amorphous InGaO_x (In/Ga = 2/1), O atom (of those within 4 Å) whose 1s level changes most at an O vacancy holding one H (charge +1) by LAK ΔSCF on r2SCAN geometries (remark: not checked against measurements; a learned potential made the glass; without the cell's charged background, about 0.2 eV higher per unit of positive charge; some sites aren't minima in HSE06; some sites include a lasting rearrangement of the glass) → mean O 1s core-level binding-energy shift over the 3 sites bonded to 4 In (relative to the O mean in the defect-free film) 0.28 eV